Simulation summary

With rVV10+SOC, we obtain for HfSeTe (space group P3m1) an electronic density of states near the Fermi level (within about 0.2 eV) of 0.222 states/eV per atom.
Calculations on ZrVAg (space group P4/nmm) with PBEsol yield an electronic density of states near the Fermi level (within about 0.2 eV) of 0.845 states/eV per atom, a VRH shear modulus G of 34.39 GPa, a VRH-averaged elastic modulus E of 94.62 GPa, an elastic stiffness c11 of 184.2 GPa, an elastic stiffness c12 of 93.26 GPa and an elastic stiffness c13 of 107.1 GPa.
Calculations on Ru2GeAl (space group P4/mmm) with PBEsol yield an electronic density of states near the Fermi level (within about 0.2 eV) of 0.491 states/eV per atom, a mean Fermi velocity ⟨vF⟩ of 4.836 10⁵ m/s, a VRH shear modulus G of 99.65 GPa, a VRH-averaged elastic modulus E of 261.3 GPa, an elastic stiffness c11 of 402.1 GPa and an elastic stiffness c12 of 151.2 GPa.
With PBEsol, we obtain for Mg2LaS3 (space group P-3m1) an electronic density of states near the Fermi level (within about 0.2 eV) of 0.282 states/eV per atom, a VRH shear modulus G of 45.31 GPa, a VRH-averaged elastic modulus E of 113.8 GPa, an elastic stiffness c11 of 128.4 GPa, an elastic stiffness c12 of 46.14 GPa and an elastic stiffness c13 of 52.37 GPa.
With LDA, we obtain for Cu2CdVS2Se2 (space group Fmm2) (fixed Cu2CdSnS2Se2 cell) an electronic density of states near the Fermi level (within about 0.2 eV) of 0.419 states/eV per atom, a spin polarization near EF of 98.53 % and a maximum local spin moment of 1.092 Bohr magnetons.
Calculations on ZrTaSi (space group I4/mmm) ([001]–[100] shear strain: +3%) with HSE12 yield an electronic density of states near the Fermi level (within about 0.2 eV) of 0.300 states/eV per atom, an E_strained − E_unstrained of 5.208 meV atom⁻¹ and a shear stress of 3.082 GPa.
Calculations on C40 VSi2 (space group P6222) with OFR2 yield an electronic density of states near the Fermi level (within about 0.2 eV) of 0.567 states/eV per atom.
With HSE06, we obtain for CuPSe (space group Pmn2_1) an electronic density of states near the Fermi level (within about 0.2 eV) of 0.291 states/eV per atom.
Calculations on Sr2Cu3Al (space group Cm) with N12 yield an electronic density of states near the Fermi level (within about 0.2 eV) of 0.598 states/eV per atom.
With TASK, we obtain for LaSc2AlN4 (space group Pmmm) (fixed YSc2AlN4 cell) an electronic density of states near the Fermi level (within about 0.2 eV) of 0.049 states/eV per atom.
Calculations on AuZn2Ge (space group P63/mmc) with HSE06 yield an electronic density of states near the Fermi level (within about 0.2 eV) of 0.398 states/eV per atom.
With WC, we obtain for HfNbMo (space group Imma) an electronic density of states near the Fermi level (within about 0.2 eV) of 1.020 states/eV per atom.
With HSE06, we obtain for Pb3Ge2Si (space group Imm2) (on the lattice of Sn3Ge2Si) an electronic density of states near the Fermi level (within about 0.2 eV) of 0.052 states/eV per atom.
With LDA (VWN), we obtain for Mg2Cu3Si (space group R-3m) an electronic density of states near the Fermi level (within about 0.2 eV) of 0.243 states/eV per atom.
With r²SCAN, we obtain for Ti2NbC (space group C2/m) an electronic density of states near the Fermi level (within about 0.2 eV) of 0.824 states/eV per atom, a mean Fermi velocity ⟨vF⟩ of 3.079 10⁵ m/s, an unscreened plasma energy averaged over polarisation directions of 4.208 eV and a ρ0λ averaged over transport directions of 10.46 10⁻¹⁶ Ω m².
With r²SCAN, we obtain for VTaCB (space group P-6m2) an electronic density of states near the Fermi level (within about 0.2 eV) of 0.320 states/eV per atom, a mean Fermi velocity ⟨vF⟩ of 4.515 10⁵ m/s, an unscreened plasma energy averaged over polarisation directions of 3.927 eV, a Drude plasma frequency for light polarized in the basal plane of 3.113 eV, a bare c-axis plasma frequency ωp,c of 5.185 eV and a ρ0λ averaged over transport directions of 16.04 10⁻¹⁶ Ω m².